| compound | symmetry | case | functional | remark | result |
|---|---|---|---|---|---|
| tantalum in place of an titanium atom in amorphous Ti42C17N41 | - | arithmetic mean over sites | PBEsol on r2SCAN geometries | not checked against measurements; a learned potential made the glass | substitution energy with bulk Ta and bulk Ti as reference states 0.76 eV |
| gas-phase conversion of SiHCl3 to SiHCl2SiHCl2 via silylation by SiH2Cl2 with release of HCl | - | - | PW6B95-D3(BJ)//ωB97X-D3(BJ) | not checked against measurements | singlet TS enthalpy relative to isolated reactants (T = 298 K) 248.7 kJ/mol |
| bare Ru(0001) | - | reaction HfCl4 → HfCl3* + Cl* at a full inhibitor layer of CF3COOH (bound by CF3COOH → C2O2F3* + ½ H2; 6.3 per nm²), less one molecule per cell,, 1.57 nm² cell | optB88-vdW//r2SCAN+rVV10 | not checked against measurements; from a constrained structure, not a true saddle; includes a rearrangement of the surface; the inhibitors move aside, over an unknown barrier; the top may be a constrained point on the way into the layer | transition-state energy referenced to the reactants at infinite separation 0.55 eV; TS energy on the inhibited surface relative to that on the uninhibited surface, each at its best site 2.79 eV |
| amorphous In-Ga oxide (In:Ga = 1:5) | - | In atom (neighbours O at 2.06, 2.09, 2.14, 2.19, 2.34 and 2.45 Å; nearest metal Ga at 3.17 Å; 5.13 Å from the defect) at an O vacancy (charge +1; the missing O was bonded to 3 Ga; nearest metals Ga at 1.7 Å, Ga at 1.9 Å, Ga at 2.2 Å, Ga at 3.4 Å and Ga at 3.5 Å) | HSE06 on r2SCAN geometries | a learned potential made the glass; this form is never the stable one in HSE06 | s-orbital spin population in the atom's PAW sphere 0.003 electrons; p-projected spin density integrated over the atomic PAW sphere 0.001 electrons; d-orbital spin population in the atom's PAW sphere 0.000 electrons |
| gaseous CF2I2 | - | name: difluorodiiodomethane | ωB97M-V//ωB97X-D3(BJ) | - | first vertical ionization energy 9.70 eV |
| α-quartz SiO2 | P3221 | As atom occupying an O lattice site (As(O)), spin magnetic moments of 1 and 0 μB in charge states 0 and -1, respectively | HISS | a lower state was found; such values missed their lab check | relaxation energy in charge state 0, from the equilibrium geometry of charge state -1 1.00 eV; Huang–Rhys factor in charge state 0, starting from the geometry of charge state -1 19; 1D effective phonon energy ħΩ, charge 0, 0/-1 CCD 41 meV; relaxation energy in charge state -1, from the equilibrium geometry of charge state 0 0.99 eV; Huang–Rhys factor in charge state -1, starting from the geometry of charge state 0 18; 1D effective phonon energy ħΩ, charge -1, 0/-1 CCD 42 meV |
| an adlayer of CH3C on Cu(111) | - | 0.9 nm² cell | optB88-vdW//rev-vdW-DF2 | at best metastable in rev-vdW-DF2 | mean formation energy per adsorbate at 10.0 per nm², against CH4(g) and H2(g) 3.28 eV; mean formation energy per adsorbate at 11.1 per nm², against CH4(g) and H2(g) 3.57 eV |
| the gas-phase reaction GaMe2(NMe2) → GaMe(NMe2) + Me | - | - | a collision-limit estimate on CCSD(T)//PBE0-D3(BJ) | not checked against measurements | log10 of the upper limit to the high-pressure-limit rate constant (s⁻¹) at 200 °C -17.3; log10 of the upper limit to the high-pressure-limit rate constant (s⁻¹) at 300 °C -11.0; log10 of the upper limit to the high-pressure-limit rate constant (s⁻¹) at 400 °C -6.6 |
| Mg | Im-3m | cell and coordinates from the r²SCAN meta-GGA | r2SCAN + Boltzmann transport with a constant mean free path | not checked against measurements; the lattice has imaginary phonons at 295 K in one or more functionals | Δρ⊥/ρ0 (orbital, averaged over three axes, Bλ = 100 T·nm) 1.2 %; Δρ⊥/ρ0 (orbital, averaged over three axes, Bλ = 1000 T·nm) 37 %; orbital Δρ∥/ρ0 averaged over three axes at Bℓ = 100 T·nm 0.84 %; orbital Δρ∥/ρ0 averaged over three axes at Bℓ = 1000 T·nm 23 % |
| SiClF* -> SiCl* + F* on PtSi(011) with Si termination, in the b < a < c setting | - | - | rev-vdW-DF2 | - | length of the breaking F-Si bond in the transition state 2.13 Å; imaginary frequency of the transition state (magnitude, rigid slab) 109 cm-1; net atomic Bader charges summed over the adsorbate in the transition state 0.10 e; ΔE_ZPE‡ for the forward reaction -0.02 eV |
| reactant complex of the gas-phase oxidative addition Ir(EtCp) + H2O → IrH(EtCp)(OH) | - | on the triplet surface | ωB97M-V//ωB97X-D3(BJ) | not checked against measurements; strong spin-orbit coupling is left out | enthalpy change from the free reactants at 298 K -88.7 kJ/mol |
| monoclinic HfO2 | - | interstitial Ar diffusion, path: the lowest for long-range travel within one plane, charge 0 | r2SCAN | a rival form or path lies close; not checked against measurements | Em(ΔV/V0 = -1.5%, hydrostatic strain) 2.702 eV; Em(ΔV/V0 = +1.5%, hydrostatic strain) 2.350 eV; diffusion barrier at -2% equibiaxial strain in the (001) plane 2.911 eV; diffusion barrier at +2% equibiaxial strain in the (001) plane 2.003 eV; migration energy at -1% strain under uniaxial stress along [100] 2.614 eV; migration energy at +1% strain under uniaxial stress along [100] 2.447 eV |
| gas-phase dissociative ionization e⁻ + n-C4F9 → C2F5 + C2F4⁺ + 2 e⁻ | - | parent molecule: nonafluorobutyl radical | PBE0-D3(BJ)//ωB97X-D3(BJ) | not checked against measurements | minimum energy thermochemically required for the reaction at 0 K 11.17 eV |
| intermetallic WAl4 | Cm | r2SCAN cell and atomic positions, with b > a > c | HSE06 + Boltzmann transport with a constant mean free path | the same calculation in r2SCAN missed its lab check; the mean Hall coefficient's sign depends on the scattering that is assumed; so anisotropic that a polycrystal's value can lie far from the mean | low-field ordinary Hall constant at 295 K, averaged over field directions (positive if hole-like) 3.45 ×10⁻¹⁰ m³/C |
| bare rutile-phase TiO2(110) slab | - | etch step F2(g) → F (on 1 O) + F (on 1 Ti) (F2 breaking its F-F bond), 1.15 nm² slab cell | r2SCAN+rVV10 | not checked against measurements; a barrierless path may exist; sensitive to the slab's thickness | activation barrier relative to the adsorbed state 0.02 eV; energy of the TS referenced to the separated reactants -0.28 eV; reverse barrier 2.44 eV; largest cumulative energy rise between any state and a later one on the reaction pathway 0.02 eV |
| wurtzite AlN with Cr on 41.7% of the cation sites | - | stress-free, one quasi-random Al28Cr20N48 cell | r2SCAN | the same calculation in HSE06 missed its lab check; an electronic state is unsure; a structure has almost no gap, so the k-mesh may be too coarse | calculated energy band gap (counting any defect levels) 0.0 eV |
| Ge(001)–GeO2 interface model 2 | - | Ge atom (bonded to 4 O at 1.73 to 1.75 Å; 1.6 Å into the amorphous GeO2 from the interface) in a stack | PBEsol ΔSCF on HSE06 geometries | atoms' shifts narrowly missed their lab check; one small model of the interface; includes this model's interface dipole | Ge 2p chemical shift from the average binding energy in the bulk-like region of the elemental Ge 1.74 eV; Ge 2p binding-energy shift in the initial-state approximation, referenced to the mean line inside the germanium 0.16 eV; ΔBE(Ge 2p) from final-state screening (vs. germanium interior average) 1.58 eV |
| bare, unpassivated (10-10) GaN | - | O atom (in C2H5O; bonded to C, and to Ga of the surface) of reacted EtOH (split into C2H5O (on Ga) and H (on N)), coverage 1.01 × 10¹⁴ cm⁻² | HSE06 ΔSCF on r2SCAN+rVV10 geometries | not checked against measurements; other products may be lower | core-level O 1s binding-energy shift (relative to O bonded to H and C in gaseous EtOH) -3.47 eV |
| cubic zinc-blende AlN with 4.17% of the cations substituted by Er | - | relaxed lattice parameters and positions (zero stress), one Al46Er2N48 SQS, no configurational averaging | HSE06 on r2SCAN+rVV10 geometries | not checked against measurements; 4f levels left out | VBM relative to wurtzite, aligned at the anions -0.02 eV; conduction-band offset relative to the wurtzite phase, aligned at the anions -1.05 eV |
| wurtzite Al0.67Sc0.33N with Y on 8.33% of the cation sites | - | (0001) film at -3% biaxial strain, one quasi-random Al28Sc16Y4N48 cell, lowest unconstrained path found for polarization reversal in 48 formula units | HSE06 on r2SCAN+rVV10 geometries | not checked against measurements | ΔEsw (switching barrier) 63.7 meV per formula unit |
| pristine (100) surface of TiN | - | reaction AlMe3 → C3H8Al* + H* (by C-H scission, with the H going to the surface's N; AlMe3 = trimethylaluminium), in-plane cell area 1.16 nm² | r2SCAN+rVV10 | - | dTS(H–N) of the bond formed in the reaction 1.17 Å; C–H separation at the saddle point for the bond that breaks 1.71 Å; lower limit of the transition-state imaginary frequency 562 cm-1 |
| F-substituted β-Si3N4(0001) (rearranged, initially clean, 4.0 N replaced per nm², 3 F per replaced N) | - | reaction N(surface) + 3/2 F2(g) → 3 F(surface) + 1/2 N2(g), 1.50 nm² slab cell | rev-vdW-DF2//r2SCAN+rVV10 | not checked against measurements; a rebuilt layer, which a real surface needn't reach; its edge-sharing tetrahedra may be unusually reactive | average reaction energy from zero to this coverage -13.36 eV |
| the gas-phase dissociative ionization e⁻ + SiCpH → SiCp + H⁺ + 2 e⁻ | - | - | PBE0-D3(BJ)//ωB97X-D3(BJ) | not checked against measurements | minimum energy thermochemically required for the reaction at 0 K 16.59 eV |
| zinc-blende GaP | F-43m | V on Ga's site, neutral, 2 unpaired electrons | HSE06 | from a small supercell, whose images affect the defect strongly | direction-independent on-site spring constant k of vanadium 13.1 eV/Å² |